| compound | symmetry | case | functional | remark | result |
|---|---|---|---|---|---|
| amorphous In-Ga oxide (In:Ga = 2:1) | - | In atom (bonded to 6 O; to 5 O without the defect; 3.30 Å from the defect) at interstitial H (charge -1; as H on metal; nearest metals In at 1.9 Å, In at 1.9 Å, In at 2.8 Å, In at 3.0 Å and In at 3.3 Å) | LAK on r2SCAN geometries | such values missed their lab check, which had only other elements; a learned potential made the glass; usually not the lowest form at this charge; includes a lasting rearrangement of the glass | quadrupole coupling C_Q of ¹¹⁵In -176 MHz |
| Cr–Ni pair (neutral atoms, isolated) | - | spin-polarized (unrestricted), lowest state found | scalar-relativistic MP2 | unlike r2SCAN's | net number of unpaired spins (1 Å apart) 4; net number of unpaired spins (1.2 Å apart) 2; net number of unpaired spins (1.4 Å apart) 2; net number of unpaired spins (2 Å apart) 6 |
| an isolated pair of neutral Si and Zr atoms | - | lowest electronic state found, spin-unrestricted | scalar-relativistic r2SCAN | - | expectation value of S² (0.2 Å apart) 0.00; expectation value of S² (0.25 Å apart) 0.00; expectation value of S² (0.3 Å apart) 0.00; expectation value of S² (0.35 Å apart) 0.00; expectation value of S² (0.4 Å apart) 0.00; expectation value of S² (0.45 Å apart) 0.00 |
| SiO2 (amorphous, ordinary density, from bond switching) | - | reaction Si-O + HF → Si-F + H-O of one molecule with one Si-O bond, pre-reaction complex at one 1.62 Å bond chosen for a low-energy transition state, attacked Si bonded to 4 O, leaving O bonded to 2 Si, Si–O–Si angle 122° | r2SCAN+rVV10 | the glass is a bond-switching model | distance from the attacked Si to the leaving O 1.63 Å; distance from the attacked Si to the molecule's F 2.94 Å; distance from the molecule's F to the transferred H 0.95 Å; distance from the leaving O to the transferred H 2.19 Å |
| fully strained Al0.25Ga0.75N epilayer on GaN(0001) | - | Ga atom (bonded to 4 N at 1.95 to 1.96 Å; 3.4 Å from the defect's centre; 4.2 Å into the Al0.25Ga0.75N from the interface at the Ga face (0001) of GaN) at interstitial H (charge +1; 5.4 Å into the Al0.25Ga0.75N from the interface at the Ga face (0001) of GaN) in a stack | HSE | one small model of the interface; the alloy is an ordered stand-in | intrinsic-atomic-orbital (IAO) charge of Ga (ground state) 0.86 e |
| Rh | Fm-3m | free-standing 1.1 nm thick (111) film, 5 atomic layers, with 8 O atoms/nm² adsorbed in an ordered layer on the top face | PBEsol on rescaled r2SCAN geometries | not checked against measurements | adsorption energy per O atom (against ½ O2, negative if bound, without zero-point energy) -2.10 eV |
| reaction Ru(acac)2(CO)* → Ru(acac)2* + CO* on Al-terminated RuAl(100) | - | acac: acetylacetonate | harmonic transition-state theory on r2SCAN+rVV10//rev-vdW-DF2 | the same calculation in rev-vdW-DF2 missed its lab check on barriers; the saddle has no imaginary mode on a rigid slab | log10 of the forward rate constant in s⁻¹ (200 °C) -4.3; log10 of the forward rate constant in s⁻¹ (300 °C) -1.4; log10 of the forward rate constant in s⁻¹ (400 °C) 0.7; log10 of the backward rate constant in s⁻¹ (300 °C, per site at unit coverages) 5.7 |
| interstitial O in amorphous In-Ga-Zn oxide (In:Ga:Zn = 5:1:6) | - | at a site where it rests at charge 0 as a peroxide ion, with O bonded to Ga at 1.88 Å, Zn at 1.98 Å, and O bonded to Zn at 1.98 Å, Zn at 2.01 Å | DD-PBE0 | a learned potential made the glass; not checked against measurements, and a related check on crystals missed; one site in one model; includes a lasting rearrangement of the glass | transition level below conduction band (0/-2) 0.98 eV; transition level above valence band (0/-2) 1.84 eV |
| indium gallium zinc oxide (ZnInGaO4) | R3m, #160 | W(Ga), modeled as ordered, 1 x 10^20 defects per cm^3 of charge +3, ignoring phonon scattering by free carriers, mean over all directions | r2SCAN + T-matrix and Boltzmann transport | this method missed its lab check on dopants that give free carriers; the defect's scattering is probably a little low; the real, disordered material conducts heat much less well | lattice thermal conductivity at 300 K (free paths limited by boundaries to 20 nm) 4.44 W/(m K); lattice thermal conductivity at 300 K (free paths limited by boundaries to 100 nm) 7.16 W/(m K); lattice thermal conductivity at 300 K (free paths limited by boundaries to 1000 nm) 11.8 W/(m K) |
| the reaction AlH(CH3)2* → AlH(CH3)* + CH3* on Al/Ni-terminated NiAl(110) precovered with 8.5 CO per nm² | - | 0.94 nm² cell | harmonic transition-state theory on r2SCAN+rVV10//rev-vdW-DF2 | the same calculation in rev-vdW-DF2 missed its lab check on clean surfaces' barriers; any barrier to entering the layer is left out | log10 of the reaction probability per collision from the gas (300 °C, if the layer doesn't block it) -2.9 |
| amorphous In-Ga-Zn oxide (In:Ga:Zn = 2:2:1) | - | O atom (bonded to 2 In and 1 Ga at 1.89 to 2.25 Å), defect-free, quenched sample 6 | r2SCAN with semicore states | such values missed their lab check; a learned potential made the glass | quadrupole coupling C_Q of ¹⁷O 4.44 MHz |
| gallium nitride (GaN) | P63mc, #186 | (0001) intrinsic stacking fault with ...ABABCACA... stacking, p-type, carrier concentration 2×10²⁰ cm⁻³ | LDA on r2SCAN geometries | not checked against measurements | fault energy 39.8 mJ/m² |
| gas-phase oxygen atom transfer reaction Ni(PF3)3 + N2O → NiO(PF3)3 + N2 | - | - | ωB97X-D3(BJ) (ωB97X-V for some structures) | a species has a lower, rearranged form; a species is a high-lying triplet, not what would really form | reaction entropy at 298 K and 1 bar 21.4 J/(mol K); zero-point contribution to the reaction enthalpy -9.7 kJ/mol |
| gaseous PCl2(NEtMe) | - | name: dichloro(ethylmethylamino)phosphine | ωB97M-V//ωB97X-D3(BJ) | not checked against measurements; the ion is at best metastable | adiabatic ionization energy 8.54 eV |
| bare NiSi(010), in the setting Pnma, whose b is the shortest axis | - | HfCl4 adsorbed on a full inhibitor layer of (dimethylamino)trimethylsilane (bound by SiMe3(NMe2) → SiC5H14N* + ½ H2; 0.9 per nm²), 1.13 nm² cell, gas at 10 Pa | transition-state theory on rev-vdW-DF2//r2SCAN+rVV10 | not checked against measurements; the slab has a lower form; with estimated vibrations | log10 of the equilibrium fractional coverage by the intact molecule, ignoring reactions (250 °C) -1.1 |
| pristine Cu(111) | - | surface Cu atom (bonded to 9 Cu, and to C of the adsorbate; 0.1 Å above the adsorbate-free surface's top heavy atom; one of 2 alike) beside the adsorbed product of the step RuCp2 → Ru(C5H5)* + C5H5*, coverage 1.14 × 10¹⁴ cm⁻² | r2SCAN+rVV10 | the product may have lower forms | shortest bond length Cu-Cu 2.49 Å; longest bond length Cu-Cu 2.63 Å; bond length Cu-C (to the adsorbate) 2.18 Å |